Calculated properties

the gas-phase dissociation InCl3(CO) → InCl2(CO) + Cl was studied in B2GP-PLYP-D3(BJ)//ωB97X-D3(BJ) (remark: not checked against measurements), where its bond dissociation energy at 0 K equals 3.77 eV. Within r2SCAN with a full core hole, an O atom (neighbours In at 2.07 Å (which has 5 O), In at 2.17 Å (6 O), In at 2.24 Å (6 O); 2.66 Å from the defect) at an O vacancy (charge +2; the missing O was bonded to 4 In; nearest metals In at 2.1 Å, In at 2.2 Å, In at 2.3 Å, In at 2.7 Å and In at 3.5 Å) in In2O3 (amorphous) (remark: such values missed their lab check; a learned potential made the glass; the structure isn't a minimum in HSE06; includes a lasting rearrangement of the glass) is found to have a shift of the onset of the O K-edge absorption (relative to the same atom without the defect) of -0.55 eV and a shift of the centroid of the O K-edge absorption (relative to the same atom without the defect) of -0.07 eV. Within LDA, Mg-V co-doped wurtzite AlN with 4.17% Mg and 2.08% V on the cation sites (zero stress, one Al45Mg2VN48 special quasirandom structure (SQS), single-domain) (remark: the same calculation in r2SCAN+rVV10 missed its lab check) is found to have a piezoelectric constant d33 of 6.8 pm/V, a piezoelectric constant d31 of -2.7 pm/V, a piezoelectric constant d15 of -3.1 pm/V and a piezoelectric constant d33,f of a clamped film (along c) of 4.96 pm/V. an isolated K⁰–Rb⁰ atom pair (energetically most favorable electronic state identified) was studied in scalar-relativistic r2SCAN, where its energy of the next electron configuration found above the lowest (0.35 Å apart) equals 0.98 eV, its energy of the next electron configuration found above the lowest (0.9 Å apart) equals 0.25 eV, its energy of the next electron configuration found above the lowest (1 Å apart) equals 0.40 eV, its energy of the next electron configuration found above the lowest (1.1 Å apart) equals 0.08 eV, its energy of the next electron configuration found above the lowest (1.2 Å apart) equals 0.25 eV and its energy of the next electron configuration found above the lowest (1.3 Å apart) equals 0.65 eV.